{"compound": "ordered Hf₀.₅Zr₀.₅O₂", "space_group": "No. 7", "system": "V_O-Hᵢ pair, ordered alloy, lowest-energy configuration for each charge state", "method": "HSE06", "remark": "the supercell may bias an open shell's anisotropy; a charge isn't stable at this strain; not checked against measurements", "Fermi level above EV at which the stable charge state changes between -2 and -3, with +2% biaxial strain in the (001) plane [eV]": 5.340}